[PBEsol] Cs2La2ZnCdTe6 (Amm2): one-third of the trace of the high-frequency dielectric tensor = 6.592, polarization-averaged long-wavelength refractive index = 2.567
[r2SCAN] ordered Cd0.75Zn0.25Se (R3m), keeping the Cd3ZnS4 lattice: one-third of the trace of the high-frequency dielectric tensor = 6.435, polarization-averaged long-wavelength refractive index = 2.537
[PBEsol] Au2SiS3 (Cc), keeping the Au2GeS3 lattice (remark: doubtful): one-third of the trace of the high-frequency dielectric tensor = 9.810, polarization-averaged long-wavelength refractive index = 3.132
[PBEsol] ordered Mg0.25Cd0.25Zn0.5Se (P-42m) (remark: doubtful): one-third of the trace of the high-frequency dielectric tensor = 6.743, mean κ_lat (T = 300 K) = 7.064 W/(m·K), lattice contribution to the thermal conductivity normal to the c axis at 300 K = 7.069 W/(m·K), c-axis component of the lattice thermal conductivity tensor at 300 K = 7.054 W/(m·K), orientation-averaged phonon thermal conductivity at 300 K for isotopically pure material = 7.273 W/(m·K), polarization-averaged long-wavelength refractive index = 2.597
[PBEsol] CdZn3Te4 (R3m), +4.5% uniaxial strain along [11-20], other dimensions held (remark: doubtful): one-third of the trace of the high-frequency dielectric tensor = 9.383, polarization-averaged long-wavelength refractive index = 3.063
[LDA] LiScAuAl (F-43m) (remark: doubtful): one-third of the trace of the high-frequency dielectric tensor = 19.06, polarization-averaged long-wavelength refractive index = 4.366
[PBEsol] NaAuS2 (P4/mbm) (remark: doubtful): one-third of the trace of the high-frequency dielectric tensor = 8.031, polarization-averaged long-wavelength refractive index = 2.834
[PBEsol] ordered Ba0.25Sr0.75S (Cmmm): one-third of the trace of the high-frequency dielectric tensor = 4.907, polarization-averaged long-wavelength refractive index = 2.215